Calculated properties

With r2SCAN+U, we obtain for La2Mo2O7 (Pnnm) a highest spin moment in any atom-centred sphere of 0.85 μB and a ΔE (lowest non-altermagnetic order minus lowest altermagnetic order) of -119 meV per magnetic atom. With r2SCAN, we obtain for Ca$_{4}$UN$_{4}$ (#12) a highest spin moment in any atom-centred sphere of 0.91 μB. With r2SCAN, we obtain for FeCu$_{3}$Al$_{6}$ (#156) a highest spin moment in any atom-centred sphere of 1.16 μB. With r2SCAN+rVV10, we obtain for RbGdCdSe$_{3}$ (#63) a highest spin moment in any atom-centred sphere of 6.99 μB and a ΔE (lowest non-altermagnetic order minus lowest altermagnetic order) of -1.3 meV per magnetic atom.